Computed values

compound	space group	case	method	remark	result
H-adsorbed Si(111) (θ = 15.6 H/nm², clean starting surface: 2×2 with adatoms and rest atoms)	-	periodic surface cell, 1.53 nm² in area	r²SCAN+rVV10	a rebuilt layer, which a real surface needn't reach	mean Bader charge before the modification (lifted surface Si bonded to 3 H of the added atoms) 0.05 e; mean Bader charge after the modification (lifted surface Si bonded to 3 H of the added atoms) 2.06 e; mean length of the intact back bonds to Si before the modification (lifted surface Si bonded to 3 H of the added atoms) 2.354 Å; mean length of the intact back bonds to Si after the modification (lifted surface Si bonded to 3 H of the added atoms) 2.347 Å
gas-phase dissociation MoMe6 → MoMe5 + CH3	-	-	B2GP-PLYP-D3(BJ)//ωB97X-D3(BJ)	not checked against measurements	bond dissociation energy at 0 K 1.05 eV
the reaction Al(C2H5)F* → Al(C2H5)* + F* on Al-terminated Al3Ti(110)	-	-	RPBE//rev-vdW-DF2	-	activation barrier from the adsorbed reactant 0.48 eV
single O adatom on a freestanding 1T-PtS<sub>2</sub> monolayer	-	-	rev-vdW-DF2	-	most stable charge with Fermi level in mid gap 0.00 e
gas-phase ion-pair formation e⁻ + MoO2Cl(OtBu) → MoOCl(OtBu)⁺ + O⁻ + e⁻	-	-	B2GP-PLYP-D3(BJ)//ωB97X-D3(BJ)	not checked against measurements	thermochemical threshold energy at 0 K 12.92 eV
gas-phase reaction SiH3(NiPr2) → SiH(NiPr2) + H2	-	-	PBE0-D3(BJ)	-	magnitude of the transition state's imaginary frequency 1199 cm-1; shortest Si-H distance in the transition state (breaking bond) 1.528 Å; longest Si-H distance in the transition state (breaking bond) 1.677 Å; H-H distance in the transition state (forming bond) 1.148 Å
TaN	Fm-3m	randomly distributed Ta vacancies, defect-to-lattice-site ratio 5.8:100, corresponding to 12% of the tantalum positions	PBEsol	the perfect host distorts too	density 14.1 g/cm³; volume change from the perfect crystal with as many sites (uncertain by 0.5 points or more) -2.3 %
MgO	Fm-3m	lithium-on-magnesium substitution adjacent to interstitial hydrogen (Li<sub>Mg</sub>–H<sub>i</sub>), energetically preferred configuration in each charge state	r²SCAN	not checked against measurements	lowest principal value of the elastic dipole (positive if it expands the crystal) (charge 0) -0.9 eV; middle principal value of the elastic dipole (positive if it expands the crystal) (charge 0) 1.5 eV; highest principal value of the elastic dipole (positive if it expands the crystal) (charge 0) 5.7 eV
gas-phase reaction GeH3(tBu) → GeH2 + isobutane	-	-	PBE0-D3(BJ)	-	magnitude of the transition state's imaginary frequency 1005 cm-1; Ge-H distance in the transition state (breaking bond) 1.522 Å; Ge-C distance in the transition state (breaking bond) 2.438 Å; C-H distance in the transition state (forming bond) 1.727 Å
CH3CNC(CH2)CH2 adsorbed on Al-terminated θ-CuAl2(001)	-	-	rev-vdW-DF2	this method missed its lab check	formation energy (against CH4(g), NH3(g) and H2(g)) 4.26 eV
α-cristobalite SiO2(101) with 4.9 single silanols per nm²	-	C atom (in C10H25HfN2O; bonded to 2 H, N and C; one of 2 alike) of the adsorbed product of the step O-Hf(NEtMe)3* + tBuOH → O-Hf(NEtMe)2(OtBu)* + HNEtMe (earlier: Hf(NEtMe)4 binds at O-H and loses NEtMe as HNEtMe), coverage 0.61 per nm²	r²SCAN ΔSCF on r²SCAN+rVV10 geometries	not checked against measurements; the product may have lower forms	core-level C 1s binding-energy shift (relative to C bonded to 2 H, N and C in gaseous Hf(NEtMe)4) -0.26 eV; initial-state part of the C 1s shift (relative to C bonded to 2 H, N and C in gaseous Hf(NEtMe)4) 0.35 eV; final-state (screening) part of the C 1s shift (relative to C bonded to 2 H, N and C in gaseous Hf(NEtMe)4) -0.61 eV
CH<sub>3</sub>CH<sub>2</sub>OH on Ni(111)	-	-	detailed balance with unit sticking on optB88-vdW//rev-vdW-DF2	the same calculation in rev-vdW-DF2 missed its lab check on binding energies	log10 of the desorption rate constant in s⁻¹ (200 °C) 9.1; log10 of the desorption rate constant in s⁻¹ (300 °C) 10.3; log10 of the desorption rate constant in s⁻¹ (400 °C) 11.1
Si(nPr)Cl3 adsorbed on Ru(0001), with a quarter layer of O in hcp hollows (2×2)	-	coverage 0.99 per nm², reacted: split into SiC3H7Cl (on O and Ru) and 2 × Cl (on Ru), 2 Si-Cl bonds opened	vdW-DF2	not checked against measurements; other products may be lower	reactive adsorption energy from the gas (negative if exothermic) -1.47 eV
La<sub>3</sub>ZrSb<sub>5</sub>	P6<sub>3</sub>/mcm	structure optimized with r2SCAN	r²SCAN + Boltzmann transport with a constant mean free path	not checked against measurements; without dispersion, so weakly bound layers or chains may lie too far apart	transverse orbital magnetoresistance Δρ/ρ (averaged over three axes, with field times mean free path at 100 T nm) 4.1 %; transverse orbital magnetoresistance Δρ/ρ (averaged over three axes, with field times mean free path at 1000 T nm) 55 %; longitudinal orbital magnetoresistance Δρ/ρ (averaged over three axes, with field times mean free path at 100 T nm) 2.6 %; longitudinal orbital magnetoresistance Δρ/ρ (averaged over three axes, with field times mean free path at 1000 T nm) 27 %
Pb-substituted polar orthorhombic Hf<sub>0.5</sub>Zr<sub>0.5</sub>O<sub>2</sub> with Pb on 3.12% of cation sites and 1.56% of the O sites vacant to compensate it	-	0 GPa, one Zr<sub>16</sub>Hf<sub>15</sub>PbO<sub>63</sub> quasirandom supercell, lowest of the unconstrained ferroelectric switching paths found, 32 formula units	r²SCAN	not checked against measurements; the saddle is unconfirmed	switching barrier 47.3 meV per formula unit
gas-phase conversion of TaI<sub>5</sub> to Ta(CH<sub>3</sub>O)I<sub>4</sub> via protonolysis by CH<sub>3</sub>OH with release of HI	-	-	ωB97X-D3(BJ)	-	Ta-O distance (new bond in the first product) 1.84 Å; Ta-O Mayer bond order (new bond in the first product) 1.28; Hirshfeld charge on the Ta in the first product 0.44 e; H-I distance (new bond in the second product) 1.61 Å; H-I Mayer bond order (new bond in the second product) 0.99
wurtzite AlN	P63mc	vacancy of Al, net spin 2 μB at charge -1 and 1 μB at charge -2	HISS	such values missed their lab check	vertical emission energy if radiative (electron capture at charge -1) 2.81 eV; vertical photoionization energy (electron release from charge -2) 4.59 eV; vertical emission energy if radiative (hole capture at charge -2) 2.03 eV; vertical photoionization energy (hole release from charge -1) 3.81 eV
OSG (SiCOH) with one methyl group per three Si atoms (modeled as Si<sub>30</sub>C<sub>10</sub>O<sub>55</sub>H<sub>30</sub>)	-	one CO2 molecule, at the migration bottleneck of one glass model, centred 1.24 Å from the nearest atom before gas insertion, tightest contact 2.37 Å from guest C to host H	r²SCAN+rVV10	the glass is a bond-switching model; one of the path's saddles is unconfirmed, so the barrier may be too low	length of the hop over the barrier 3.9 Å; largest net move of an atom of the glass in the hop over the barrier 1.2 Å; barrier of that single hop from its shallower side (at coarser settings) 0.12 eV; barrier of that single hop from its deeper side (at coarser settings) 0.38 eV
interstitial B at a Σ5 (310)[001] symmetric tilt grain boundary in C1-structured NiSi<sub>2</sub>	-	0.92 nm² per solute atom	RPBE	not checked against measurements; the fracture surfaces are metastable; the cut leaves faces that lie above the crystal's plain ones	Rice-Wang change in the work of separation per solute atom (negative if embrittling) (solute at its most stable site on either fracture surface) -0.01 eV
polar orthorhombic (Pca21) HfO2 with Ce on 6.25% of the cation sites	-	(111) film at 0% biaxial strain, one quasi-random Hf30Ce2O64 cell, lowest unconstrained path found for polarization reversal in 32 formula units	r²SCAN+rVV10	not checked against measurements	switching barrier 55.7 meV per formula unit
Ta–W pair (neutral atoms, isolated)	-	head-on approach along the lowest potential curve found, at the stated c.m. energy	scalar-relativistic Hartree-Fock	not checked against measurements	distance of closest approach (at 300 eV) 0.975 Å; distance of closest approach (at 1000 eV) 0.753 Å; distance of closest approach (at 3000 eV) 0.575 Å
gas-phase ion-pair formation e⁻ + 4-CF3C6H4NH2 → C6H6N⁺ (SMILES Nc1cc[c]cc1) + CF3⁻ + e⁻	-	parent molecule: 4-(trifluoromethyl)aniline	B2GP-PLYP-D3(BJ)//ωB97X-D3(BJ)	not checked against measurements	thermochemical threshold energy at 0 K 10.82 eV
CsCl-type CaTl	Pm-3m	r2SCAN structure	HSE06 + Boltzmann transport with a constant mean free path	the same calculation in r2SCAN missed its lab check	apparent carrier density from the size of the mean Hall coefficient at 295 K 89.5 ×10²² cm⁻³; Hall mobility at 295 K per nm of mean free path 0.0614 cm²/(V s)
Ag	Fm-3m	As_Ag at the (111) intrinsic stacking fault, relative to the bulk site	RPBE on rescaled r²SCAN geometries (VASP)	not checked against measurements	site energy (1.2 Å from the fault's middle, in hexagonal stacking) -0.024 eV; site energy (3.6 Å from the fault's middle, in cubic stacking) -0.008 eV
Pca21 HfO<sub>2</sub>(001) capacitor with VO<sub>2</sub>-terminated SrVO<sub>3</sub>(001) electrodes under short-circuit boundary conditions	-	8 cation planes thick, cubic perovskite SrVO3 strained to fit the film, abrupt single-domain model, polarization counted from cubic fluorite	PBEsol with a finer k-mesh on r²SCAN+rVV10 geometries	the same calculation in r2SCAN+rVV10 missed its lab check; the electrode is strained by up to 7.2%; an electrode reconstructed; sensitive to spin; includes any change in the interface's bonding	change in the electron barrier on polarization switching (pointing away from the electrode minus toward it) -0.57 eV
Si<sub>2</sub>H<sub>6</sub> adsorbed on the fluorinated wurtzite ZnO(10-10) surface with a surface F density of 11.9 nm⁻²	-	0.75 intact molecules per nm²	ωB97M-V//r²SCAN+rVV10	not checked against measurements; the surface is metastable, as it has a lower form; at best metastable, as a reacted form is lower in r2SCAN+rVV10	adsorption energy (negative if bound) -0.50 eV
H-free amorphous silicon oxycarbide with 9 at.% C (Si<sub>42</sub>C<sub>10</sub>O<sub>64</sub> model)	-	one H2O molecule, at the migration bottleneck of one glass model, centred 2.4 Å from the nearest atom before gas insertion, tightest contact 1.98 Å from guest H to host O	r²SCAN on r²SCAN+rVV10 geometries	not checked against measurements; the glass is a bond-switching model; for the intact gas, which may also react with the glass; the gas only turns or shifts at the saddle; the top is approximate, as no saddle converged	barrier to permeation (highest point of the easiest path through the glass, relative to the free gas) 0.06 eV; barrier to diffusion (highest point of the easiest path through the glass, relative to the lowest site) 0.64 eV
Pb substituting for Cu at the Σ5 (210)[001] symmetric tilt grain boundary in fcc Cu	-	one Pb atom per 0.14 nm² of boundary, pulled along its normal at 0 K with the lateral lattice held, 30-site bicrystal 3.6 Å across at its narrowest with boundaries 12 Å apart, strain counted from the clean bicrystal's length, tension positive	PBEsol	-	normal stress (at 18% strain) 9.5 GPa; normal stress (at 21% strain) 10.2 GPa; normal stress (at 22.5% strain) 10.4 GPa
Mo(HBr)NBr adsorbed on the Mo/N-terminated (001) surface of β-Mo<sub>2</sub>N	-	-	rev-vdW-DF2	some starts fell apart, so it may be short-lived	net Bader charge on the adsorbate -0.82 e; work function change on adsorption (one adsorbate per 1.08 nm²) -0.32 eV; highest harmonic wavenumber of the adsorbate 2047 cm-1
HfCl4 adsorbed on bare CoSi2(111), ending in a Si-Co-Si trilayer	-	coverage 0.91 per nm², intact	r²SCAN+rVV10	at best metastable, as a reacted form is lower in r2SCAN+rVV10	deformation energy of the surface 0.21 eV; deformation energy of the adsorbate 2.15 eV; interaction energy of the deformed adsorbate and surface -3.53 eV; nonlocal dispersion term of the adsorption energy -0.60 eV; zero-point energy change on adsorption 0.01 eV; highest harmonic wavenumber of the adsorbate 369 cm-1
a free-standing (101) film of 6 cation layers cut from tetragonal (P42/nmc) ZrO2	-	indexed on a 3.6 × 3.6 × 5.2 Å cell, bare, doped with 2 La for Zr and 1 O vacancy per 45 Å² cell, dopants in the second cation layer	PBEsol on r²SCAN+rVV10 geometries	not checked against measurements; the doped film is only metastable	solution energy (taking up hexagonal La2O3 and giving off monoclinic ZrO2) -0.405 eV per La; change on doping in the vacuum-level step (face near the dopants minus far face) -1.14 eV
amorphous indium gallium oxide with an atomic In:Ga ratio of 1:2	-	In atom (neighbours O at 2.06, 2.07, 2.09, 2.33 and 2.40 Å; nearest metal Ga at 3.06 Å; 2.02 Å from the defect) at an O vacancy (charge +1; the missing O was bonded to 1 In and 2 Ga; nearest metals Ga at 1.8 Å, Ga at 1.9 Å, In at 2.0 Å, Ga at 3.0 Å and Ga at 3.3 Å)	r²SCAN	a learned potential made the glass; this form is never the stable one in HSE06	net s spin on the atom (in its PAW sphere) 0.026 electrons; net p spin on the atom (in its PAW sphere) 0.015 electrons; net d spin on the atom (in its PAW sphere) 0.006 electrons